Computed values

Fe₃LaBa₂O₈ (P4/mmm) was studied in r2SCAN+U, where its mn* parallel to the (001) plane equals 1.7 m_e and its electron effective mass me* along the c direction equals 25 m_e.
CdCa₃Br₆Cl₂ (C2/m) was studied in r2SCAN+rVV10, where its me*[010] equals 0.41 m_e, its electron effective mass perpendicular to the bc plane equals 0.45 m_e and its electron effective mass me* along the c direction equals 0.99 m_e.
InGaCl4 (Pnma) was studied in r2SCAN+rVV10, where its me*[010] equals 0.66 m_e, its electron effective mass me* along the c direction equals 2.2 m_e and its me*[100] equals 3.8 m_e.
Within r2SCAN+U+rVV10, FeMnTlCl₆ (P312) is found to have a mn* parallel to the (001) plane of 31 m_e.
Within r2SCAN+U, CeCm(PO4)2 (I-4m2) is found to have a mn* parallel to the (001) plane of 28 m_e and an electron effective mass me* along the c direction of 25 m_e.
Within r2SCAN+rVV10, C₂₄H₁₄ (P2₁/c) is found to have an electron effective mass along a direction 18° from [10−1] of 1.6 m_e, an electron effective mass along a direction 16° from [101] of 3.5 m_e and a me*[010] of 9.5 m_e.
ordered Cs₀.₅Rb₂.₅Bi (P3m1) was studied in r2SCAN+rVV10, where its mn* parallel to the (001) plane equals 0.15 m_e and its electron effective mass me* along the c direction equals 0.10 m_e.
Within DFT (r2SCAN), Ca2OsO6 (P42/mnm) is found to have a mn* parallel to the (001) plane of 1.6 m_e and an electron effective mass me* along the c direction of 2.4 m_e.
C14H12N2O3S (P-1) was studied in r2SCAN+rVV10, where its electron effective mass along a direction 27° from [10−1] equals 2.1 m_e, its electron effective mass along a direction 21° from [101] equals 3.5 m_e and its conduction-band effective mass 12° off the ac-plane normal equals 5.0 m_e.
Within DFT (r2SCAN), InYBaO₄ (P2₁/c) is found to have an electron effective mass along a direction 7° from [101] of 0.35 m_e and a me* perpendicular to that axis of 0.41 m_e.
C₁₃H₁₂Cl₂N₂OZn (P-1) was studied in r2SCAN+rVV10, where its electron mass 18° off the a-axis equals 8.7 m_e, its electron effective mass along a direction 15° from [1−11] equals 19 m_e and its electron effective mass along a direction 2° from [1−1−1] equals 45 m_e.
Within r2SCAN+rVV10, C30H35N3O4 (P1) is found to have an electron mass 7° off the a-axis of 4.2 m_e, a conduction-band effective mass 9° off the ac-plane normal of 7.8 m_e and an electron effective mass along a direction 6° from [001] of 26 m_e.
Within r2SCAN+U, NiNdB₅O₁₀ (P2₁/c) is found to have a me*[010] of 36 m_e.
C₃₈H₁₂F₁₀N₄ (P-1) was studied in r2SCAN+rVV10, where its conduction-band effective mass 9° off the ac-plane normal equals 0.77 m_e and its electron mass 5° off the a-axis equals 7.6 m_e.
Within r2SCAN+rVV10, ordered Ba₀.₅Ca₀.₅Te (C2/m) is found to have an electron effective mass along a direction 3° from [10−1] of 0.34 m_e, a me*[010] of 0.35 m_e and an electron effective mass along a direction 28° from the reciprocal axis c* of 0.52 m_e.
YAgRb₂F₆ (P2₁/c) was studied in DFT (r2SCAN), where its electron effective mass along a direction 2° from the reciprocal axis c* equals 0.58 m_e and its me* perpendicular to that axis equals 0.59 m_e.